DFT results

According to HSE06 ΔSCF on r2SCAN+rVV10 geometries, a C atom (in C6H13O3V; bonded to 3 H and C; C-C 1.52 Å; one of 2 alike) of the adsorbed product of the step O-VO(OiPr)2* + H → O-VO(OiPr)(OCMe2)* + H2 (earlier: VO(OiPr)3 binds at O-H and loses OiPr as iPrOH) on hydroxylated α-cristobalite SiO<sub>2</sub>(101) (single silanols, 4.9 OH/nm²) (adsorbed at an areal density of 0.61/nm²) (remark: not checked against measurements; the product may have lower forms) has a core-level C 1s binding-energy shift (relative to C bonded to 3 H and C in gaseous VO(OiPr)3) of -0.56 eV.
According to RPBE ΔSCF on r2SCAN+rVV10 geometries, a C atom (in C6H14N; bonded to 3 H and C; one of 4 alike) of the adsorbed product of the step SiH3(NiPr2) → SiH3* + NiPr2* on (110) surface of tungsten with a 2×1 superstructure of oxygen in threefold hollows at half-monolayer coverage (adsorbed at an areal density of 0.88/nm²) (remark: not checked against measurements; the product may have lower forms) has a work-function-corrected C 1s BE shift (adsorbate-free surface Φ added) relative to C bonded to 3 H and C in gas-phase SiH<sub>3</sub>(NiPr<sub>2</sub>) of -0.99 eV.
According to PBEsol ΔSCF on r2SCAN+rVV10 geometries, a C atom (bonded to H, O and 2 C) of intact adsorbed AlMe2(OiPr) on amorphous Al<sub>2</sub>O<sub>3</sub> with 7.2 F atoms/nm² (adsorbed at an areal density of 0.90/nm²) (remark: not checked against measurements; one small patch, and a learned potential made the glass; the surface is metastable, as it has a lower form; a bond of the surface opens) has a C 1s binding energy shift relative to C bonded to H, O and 2 C in gas-phase AlMe2(OiPr) of 0.76 eV.
According to r2SCAN ΔSCF on r2SCAN+rVV10 geometries, a C atom (in C5H7O2; bonded to O and 2 C; one of 2 alike) of reacted acetylacetone (enol) (split into C5H7O2 (on Hf) and H (on O)) on surface-hydroxylated m-HfO<sub>2</sub>(001) (7.6 OH_br/nm²) (adsorbed at an areal density of 0.95/nm²) (remark: not checked against measurements; other products may be lower) has a core-electron binding-energy shift of C 1s relative to C bonded to O and 2 C in Hacac vapour, C–O 1.25 Å, C–C 1.43 to 1.50 Å of -1.00 eV, an initial-state part of the C 1s shift (relative to C bonded to O and 2 C in gaseous Hacac, C-O 1.25 Å, C-C 1.43 to 1.50 Å) of 0.20 eV and a final-state (screening) part of the C 1s shift (relative to C bonded to O and 2 C in gaseous Hacac, C-O 1.25 Å, C-C 1.43 to 1.50 Å) of -1.20 eV.
According to r2SCAN ΔSCF on r2SCAN+rVV10 geometries, a C atom (bonded to N and 3 C; one of 2 alike) of intact adsorbed SiH2(NHtBu)2 on surface-hydroxylated m-ZrO<sub>2</sub>(-111) (4.5 OH_br/nm²) (adsorbed at an areal density of 0.75/nm²) (remark: not checked against measurements; a bond of the surface opens) has a core-level C 1s binding-energy shift (relative to C bonded to N and 3 C in gaseous SiH2(NHtBu)2) of -0.79 eV, an initial-state part of the C 1s shift (relative to C bonded to N and 3 C in gaseous SiH2(NHtBu)2) of 0.25 eV and a final-state (screening) part of the C 1s shift (relative to C bonded to N and 3 C in gaseous SiH2(NHtBu)2) of -1.04 eV.